Computed values

Within PBE+D3(BJ), GaBNAs [P-6m2, No. 187] is found to have an a-axis lattice constant of 3.295 Å, a c of 7.150 Å, a ρ_calc of 4.187 g cm⁻³ and a mean nearest-neighbor separation of 1.902 Å.

Within PBE+D4, InHg [R-3m, No. 166] (-2.25% biaxial (0001) strain at constant perpendicular cell length) is found to have a theoretical band gap of 0.00 eV. When unstrained InHg (R-3m) is measured, the band gap is 0 eV (a metal, no gap).